DFT results

Compound, Case, Theory, Remark, Result
OH-terminated amorphous Al2O3 (7.2 OH nm⁻²), "reaction O-H* + Zr(NMe2)4 → O-Zr(NMe2)3* + HNMe2 (Zr(NMe2)4 = tetrakis(dimethylamido)zirconium), cell footprint 1.11 nm²", r²SCAN+rVV10, crowded by its periodic images; one patch of a glass that a learned potential made; the slab has a lower form, net Bader charge of the reacting H atom at the TS 0.58 e; net Bader charge of the reacting Zr atom at the TS 2.43 e; net Bader charge of the reacting N atom at the TS -1.22 e
AlN(0001) with 0.75 ML NH2 + 0.25 ML NH3 on the surface Al atoms, "reaction N-H* + MoO2Br2 → N-MoOBr2(OH)*, cell footprint 1.00 nm²", r²SCAN+rVV10, other bonds change too; the polar slab has an unscreened field, net Bader charge of the reacting H atom at the TS 0.58 e; net Bader charge of the reacting Mo atom at the TS 2.39 e; net Bader charge of the reacting O atom at the TS -1.10 e
"hydroxylated monoclinic HfO2(001), with 7.6 bridging OH per nm²", "reaction O-H* + AlMe2(OiPr) → O-AlMe(OiPr)* + CH4 (first ligand exchange), calculated in a cell of 1.06 square nanometers", r²SCAN+rVV10, charges from the smooth valence density, q_Bader(reacting H) at the TS 0.36 e; q_Bader(reacting Al) at the TS 2.39 e; q_Bader(reacting C) at the TS -0.55 e
OH-terminated amorphous Ta2O5 (4.7 OH nm⁻²), "reaction C2H5O* → C2H4 + O* + H* at a full inhibitor layer of ethanol (bound by EtOH + OH* → C2H5O* + H2O; 4.7 per nm²), cell footprint 1.27 nm²", r²SCAN+rVV10, one patch of a glass that a learned potential made; the slab has a lower form, net Bader charge of the reacting H atom at the TS 0.44 e